Simulation summary

the transition state for the gas-phase silylation reaction Ta(CH₃O)₅ + Si₂H₆ → Ta(CH₃O)₄(SiH₃) + SiH₃OCH₃ (singlet pathway) was studied in ωB97X-D3(BJ), where its Si-O distance (forming bond) equals 1.83 Å and its Si-O Mayer bond order (forming bond) equals 0.60.

Within B3LYP-D4/C-PCM, the intermediate in the aqueous cleavage of the Si-O bond of Si(OH)2F-OH by two HF (3 further explicit waters, etchant at 1 mol/L, its parts already together, associative path; at this point: adduct) is found to have a Si-O distance (bond to the leaving group) of 1.854 Å.

the first transition state in the aqueous cleavage of the Si-O bond of SiF3-OAl(OH)3⁻ (a cluster model of a silicate of Al) by HF2⁻ (3 further explicit waters, etchant at 1 mol/L, associative path; at this point: Si-F forms) was studied in B3LYP-D4/C-PCM (remark: continuum solvation is poor at so high a charge), where its Si-O distance (bond to the leaving group) equals 1.570 Å, its magnitude of the imaginary frequency equals 87 cm-1, its Si-F distance (forming bond) equals 2.477 Å and its angle between the forming bond and the bond to the leaving group equals 83 degrees.

Within B3LYP-D4/C-PCM, the Si(GeH₃)₃-OH cluster (model of SiGe) at the intermediate of Si-O bond scission by H₃O⁺ acid hydrolysis in water (3 further explicit waters, etchant at 1 mol/L, associative path; at this point: adduct) is found to have a Si-O distance (bond to the leaving group) of 2.269 Å.